Calculated properties

When Mn3CuN (P-4m2) is calculated with hybrid DFT (HSE06), the calculated VBM–CBM gap is 0.00 eV. When MgZrSb (P4/nmm) is calculated with DFT-LDA, the V/N is 22.3 A^3/atom. When ordered Ga0.75Al0.25Sb0.5As0.5 (Pm) is calculated with PET-OMat-S (machine-learned potential), the V/N is 26.8 A^3/atom. When Mg2ZnCd3Se4Te2 (P1) is calculated with optB88-vdW (remark: doubtful: it includes the strain energy of another functional's geometry), the mixing enthalpy with respect to Cm MgZn2Se2Te and Cm MgCd2Se2Te is 0.996 meV atom⁻¹. We ran DFT (r2SCAN) on cubic perovskite BaMoO3 (Pm-3m) and found that its V/N is 13.2 A^3/atom. We ran PET-OMAD-S (machine-learned potential) on GeHfO3 (P21/m) and found that its Hill-averaged shear modulus G_H is 52.44 GPa, its Young's modulus (Voigt–Reuss–Hill average) is 132.7 GPa, its isotropic Poisson ratio (VRH) is 0.265, its polycrystalline longitudinal sound velocity is 4.671 km/s, its polycrystalline shear wave velocity is 2.641 km/s and its Debye temperature from elastic constants is 369.9 K. When Al4PN3 (P-43m) is calculated with PET-MAD-S 1.6 (machine-learned potential), the V/N is 12.6 A^3/atom. When SiSe2 (Ibam) (at 2 GPa) is calculated with HSE06+D3, the maximum first-shell Se–neighbour separation r_max is 2.265 Å and the relative volume change is -14.25 %.